| Crystal | Space group | Case | Theory | Result |
|---|---|---|---|---|
| Ga2AlAsSe3 | Cm, no. 8 | - | r2SCAN+rVV10 | magnetic moment per atom 0.0 μ_B/atom |
| Sc4SeS2 | Cmcm, no. 63 | - | r2SCAN+rVV10 | B0 96 GPa |
| Zr2Fe3Ni4 | C2/m, no. 12 | (001) slab | r2SCAN | workfunction 4.6 eV |
| Na6Fe(SO4)4 | P21/c, no. 14 | - | r2SCAN+rVV10 | volume per atom 12 Å^3/atom |
| Y2PtGe | P21/m | - | r2SCAN | volume per atom 23 Å^3/atom |
| CdBeS2 | I-42d, no. 122 | - | r2SCAN+rVV10 | magnetic moment per atom 0.0 μ_B/atom |
| BiInS2 | R-3m, no. 166 | - | r2SCAN | volume per atom 26 Å^3/atom |
| Li2CdTiO4 | P4122, no. 91 | - | r2SCAN | rigidity modulus 58 GPa; E-modulus 150 GPa |